DFT results

(0001) face of ruthenium with 25% of its hcp hollows filled by oxygen in a 2×2 superstructure, surface Ru atom (bonded to O and 9 Ru, and to B of the adsorbate; 1.2 Å below the adsorbate-free surface's top heavy atom) beside reacted BH3 (split into BH2 (on O and Ru) and H (on Ru)), adsorbed at an areal density of 0.99/nm² by r2SCAN ΔSCF on r2SCAN+rVV10 geometries (remark: its lab check passed, but had no case like this; other products may be lower) -> Ru 3d5/2 binding energy (referenced to the Fermi level, calibrated to one measured line) 280.06 eV, ΔBE(Ru 3d5/2) vs. the substrate peak 0.07 eV, initial-state contribution to the Ru 3d5/2 core-level shift relative to the substrate peak 0.09 eV, final-state relaxation term in BE(Ru 3d5/2) − BE(substrate Ru 3d5/2) -0.02 eV
CH3CH2CH2* dissociation to CH3CH2CH* + H* on the TiN(100) surface exposing both N and Ti by rev-vdW-DF2 -> stretched C-H bond length in the TS geometry (bond breaking) 1.84 Å, imaginary frequency of the transition state (magnitude, rigid slab) 577 cm⁻¹, transition-state net Bader charge of the adsorbate -0.12 e, zero-point energy contribution to the forward activation barrier -0.10 eV
low quartz (SiO2), C_O–Cu_i center, charge 0, spin 1/2, about C1 symmetry, nucleus: O with 2 Si at 1.61 Å, 3.36 Å from the atom with the most spin by r2SCAN on HSE06 geometries -> quadrupolar coupling constant χ of oxygen-17 -5.30 MHz, Voronoi spin population of the atom 0.010 electrons
underdense amorphous InGaZnO4 of density 5.24 g/cm³, In atom (with a share of the trapped electrons; neighbours O at 2.10, 2.14, 2.16 and 2.55 Å; nearest metal Ga at 2.70 Å; 3.01 Å from the defect) at interstitial H (charge -1; as a hydroxyl; nearest metals Zn at 2.4 Å, Zn at 2.4 Å, Ga at 2.7 Å, In at 3.0 Å and Zn at 3.4 Å) by HSE06 ΔSCF on r2SCAN geometries (remark: not checked against measurements; a learned potential made the glass; metals trap two of the electrons, and in HSE06 such forms are almost never as stable as charge +1; includes a lasting rearrangement of the glass; without the cell's charged background, about 0.2 eV higher per unit of positive charge) -> XPS chemical shift ΔE_b of the In 3d level relative to its mean in the defect-free film -0.92 eV
two-atom system of uncharged O and Lu in free space, lowest state found, E(AB) − E(A) − E(B) by scalar-relativistic MP2 (remark: not checked against measurements) -> E_int at R = 0.2 Å 8986.5 eV, E_int at R = 0.25 Å 5473.2 eV, E_int at R = 0.3 Å 3552.4 eV, E_int at R = 0.35 Å 2372.9 eV, E_int at R = 0.4 Å 1625.9 eV, E_int at R = 0.45 Å 1146.3 eV
gas-phase dissociative electron attachment e⁻ + Zr(CH2tBu)Cl3 → ZrCl3⁻ + CH2tBu by PBE0-D3(BJ)//ωB97X-D3(BJ) (remark: not checked against measurements; a ground state's spin is unsure) -> E_th (thermochemical, 0 K) 1.55 eV
Ag-doped Σ11 (113)[1-10] symmetric tilt grain boundary in fcc Ir, substitutional at the most open Ir site, one solute per 0.86 nm² by DFT-r2SCAN (remark: this method missed its lab check) -> segregation energy ΔE_seg from a bulk Ir substitutional site (negative if bound) -0.44 eV
NH3 adsorbed on the clean Al(111) surface, molecularly adsorbed at 0.91 per nm² by vdW-DF2 -> shortest bond length between an N atom of the adsorbate and an Al atom of the surface 2.18 Å